Calculated properties

When a phosphorus dopant on an arsenic site (P(As)) (site 1 of 3) in rhombohedral ordered AlAs0.6Sb0.4 (space group R3m) (substituted fraction x = 1/21) is calculated with r²SCAN+SOC (remark: doubtful: it includes the strain energy of another functional's geometry), the substitution energy is -0.1 eV. We ran AM05 on neutral tellurium on the selenium site (Te(Se)) (site 2 of 3) in triclinic Pb4Sn2Se3Te3 (space group P1) (supercell size: 24 atoms, reference: pure elements) (remark: doubtful: it includes the strain energy of another functional's geometry) and found that its ΔEf is 0.4 eV.